Computed values

Task: estimate the r2SCAN ΔSCF on r2SCAN+rVV10 geometries result for a Hf atom (in Cl3Hf; bonded to 3 Cl, and to 2 O of the surface) of the adsorbed product of the step O-H* + HfCl4 → O-HfCl3* + HCl on OH-terminated amorphous InGaZnO<sub>4</sub> (6.9 OH nm⁻²) (areal coverage of 0.86 per square nanometer) (remark: its lab check passed, but had no case like this; one small patch, and a learned potential made the glass; the surface is metastable, as it has a lower form; its calibration, in a metal, may not carry over; the product may have lower forms; less sure for a transition metal in a compound).
Answer: binding energy E<sub>b</sub> of the hafnium 4f7/2 level with respect to the vacuum level of the surface without adsorbates (calibrated to one measured line) 22.02 eV

Q: What does ωB97M-V/SMD//B3LYP-D4 with no outer waters and a literature proton hydration energy give for the aqueous protolytic equilibrium [Mo(OH)(H<sub>2</sub>O)<sub>5</sub>]²⁺ ⇄ [Mo(OH)<sub>2</sub>(H<sub>2</sub>O)<sub>4</sub>]⁺ + H⁺ (remark: this method missed its lab check; the method's mean absolute error on like measurements is 4.1 log units)?
A: The acidity constant pK_a at 25 °C is 1.5 and the ΔG°_rxn(25 °C) is 8.4 kJ mol⁻¹.